{"formula": "NpCs2Cl4F2", "sg": "I4/mmm", "xc": "r2SCAN+U", "nearest neighbours (Np–F) [Å]": 2.09, "nearest neighbours (Np–Cl) [Å]": 2.66, "nearest neighbours (Cs–Cl) [Å]": 3.67}
{"formula": "Mn2HfTe4", "sg": "C2/m", "xc": "r2SCAN+rVV10", "nearest neighbours (Mn–Te) [Å]": 2.77, "nearest neighbours (Hf–Te) [Å]": 2.85}
{"formula": "AsCl3", "sg": "P2_12_12_1", "xc": "r2SCAN+rVV10", "nearest neighbours (As–Cl) [Å]": 2.19}
{"formula": "CuPd2Ge", "sg": "Cmcm", "xc": "r2SCAN", "nearest neighbours (Cu–Cu) [Å]": 2.50, "nearest neighbours (Pd–Ge) [Å]": 2.54}
{"formula": "vacancy-ordered double perovskite PtCs2Cl6", "xc": "r2SCAN+rVV10", "nearest neighbours (Pt–Cl) [Å]": 2.34, "nearest neighbours (Cs–Cl) [Å]": 3.59}
{"formula": "Bi2SbS4I", "sg": "C2/m", "xc": "r2SCAN+rVV10", "nearest neighbours (Bi–S) [Å]": 2.68, "nearest neighbours (Sb–S) [Å]": 2.75, "nearest neighbours (Bi–I) [Å]": 3.40}
{"formula": "AcAsS3", "sg": "Pna2_1", "xc": "r2SCAN+rVV10", "nearest neighbours (As–S) [Å]": 2.27, "nearest neighbours (Ac–S) [Å]": 2.99}
{"formula": "Mn2NiSe4", "sg": "C2/m", "xc": "r2SCAN", "nearest neighbours (Mn–Se) [Å]": 2.53, "nearest neighbours (Ni–Se) [Å]": 2.53}
{"formula": "SnRhNiTi", "sg": "I-4m2", "xc": "r2SCAN", "nearest neighbours (Ni–Sn) [Å]": 2.71, "nearest neighbours (Ti–Ni) [Å]": 2.71, "nearest neighbours (Ti–Rh) [Å]": 2.71}
{"formula": "PdTa2Se7", "sg": "C2/m", "xc": "r2SCAN+rVV10", "nearest neighbours (Ta–Se) [Å]": 2.47, "nearest neighbours (Pd–Se) [Å]": 2.50, "nearest neighbours (Se–Se) [Å]": 2.59}
{"formula": "Al8Sc3Ca", "sg": "R3m", "xc": "r2SCAN", "nearest neighbours (Al–Al) [Å]": 2.67, "nearest neighbours (Sc–Al) [Å]": 3.09, "nearest neighbours (Ca–Al) [Å]": 3.18}
{"formula": "Sc2GaSi", "sg": "P21/m", "xc": "r2SCAN", "nearest neighbours (Ga–Si) [Å]": 2.48, "nearest neighbours (Sc–Si) [Å]": 2.80}
{"formula": "C16H13Cl", "sg": "P-1", "xc": "r2SCAN+rVV10", "nearest neighbours (C–H) [Å]": 1.08, "nearest neighbours (C–C) [Å]": 1.33, "nearest neighbours (C–Cl) [Å]": 1.74}
{"formula": "PaY2K3S6", "sg": "C2/m", "xc": "r2SCAN+rVV10", "nearest neighbours (Pa–S) [Å]": 2.77, "nearest neighbours (Y–S) [Å]": 2.77, "nearest neighbours (K–S) [Å]": 3.15}
{"formula": "Bi2HgK2Cs2", "sg": "R-3m", "xc": "r2SCAN+rVV10", "nearest neighbours (Hg–Bi) [Å]": 2.73, "nearest neighbours (K–Bi) [Å]": 3.77, "nearest neighbours (Cs–Bi) [Å]": 3.86}
{"formula": "TiMn3Cu2S8", "sg": "R-3m", "xc": "r2SCAN", "nearest neighbours (Cu–S) [Å]": 2.25, "nearest neighbours (Mn–S) [Å]": 2.42, "nearest neighbours (Ti–S) [Å]": 2.43}